Calculated properties

compound  case  theory  remark  mean bond length ⟨r⟩ of the stretching bonds [angstrom]
alpha-cristobalite SiO₂ (101) surface carrying 4.9 × 10¹⁴ single silanols/cm²  band of the O-H stretch of weakly hydrogen-bonded OH bonded to Mo and Si (one mode per cell) at the reacting site after the step O-MoOCl3* + H → O-MoOCl2* + HCl (earlier: MoOCl4 binds at O-H and loses Cl as HCl), supercell cross-section 1.6 nm²  GGA-PBEsol  the product may have lower forms  0.989